1. silanol-terminated SiO2 (α-cristobalite, (101) face) with 4.9 single ≡Si–OH sites per nm², O atom (in a molecule with no bond to the surface; bonded to H and C; donating an H bond to O) of intact adsorbed EtCOOH, adsorbed at an areal density of 0.61/nm²: PBEsol ΔSCF on r²SCAN+rVV10 geometries (remark: its lab check passed, but had no case like this) BE(O 1s) relative to E_vac of the surface prior to adsorption (single-line experimental calibration) 539.29 eV, ΔBE(O 1s) vs. the substrate peak 1.35 eV
2. a-HfO2 functionalized with OH at 6.7 groups/nm², surface O atom (bonded to H and Hf, and to Ga of the adsorbate; donating an H bond to O; 1.3 Å below the adsorbate-free surface's top heavy atom) beside intact adsorbed GaEt3, adsorbed at an areal density of 0.84/nm²: HSE06 ΔSCF on r²SCAN+rVV10 geometries (remark: its lab check passed, but had no case like this; one small patch, and a learned potential made the glass) BE(O 1s) relative to E_vac of the surface prior to adsorption (single-line experimental calibration) 535.60 eV, ΔBE(O 1s) vs. the substrate peak 1.25 eV
3. pristine Ru(0001), O atom (bonded to C and Hf) of intact adsorbed Hf(OMe)4, adsorbed at an areal density of 0.99/nm²: r²SCAN ΔSCF on r²SCAN+rVV10 geometries (remark: its lab check passed, but had no case like this; the hole is probably overscreened in this small cell) O 1s binding energy (referenced to the Fermi level, calibrated to one measured line) 531.32 eV
4. amorphous InGaZnO4 with 6.9 OH per nm², surface O atom (bonded to H and Ga, and to Hf of the adsorbate; 0.9 Å below the adsorbate-free surface's top heavy atom) beside intact adsorbed Hf(NMe2)4, coverage 0.86 per nm²: PBEsol ΔSCF on r²SCAN+rVV10 geometries (remark: its lab check passed, but had no case like this; one small patch, and a learned potential made the glass; the surface is metastable, as it has a lower form) BE(O 1s) relative to E_vac of the surface prior to adsorption (single-line experimental calibration) 536.24 eV, ΔBE(O 1s) vs. the substrate peak 1.59 eV